Simulation summary

r²SCAN+U run on rhombohedral BiFe2SbO6 [No. 146] (remark: without LO-TO splitting) finished: highest zone-center phonon frequency = 686 cm⁻¹
DFT (r2SCAN) run on triclinic Ni2Pd3 [No. 2] finished: calculated band gap = 0.0 eV
r²SCAN+rVV10 run on cubic In5F12 (310) surface [No. 204] finished: surface energy = 0.3 J/m²
DFT (r2SCAN) run on tetragonal ZnGaAlGeN4 [No. 82] finished: density = 5.44 g/cm³, energy above competing phases = 7 meV/atom, cohesive energy = 4.60 eV/atom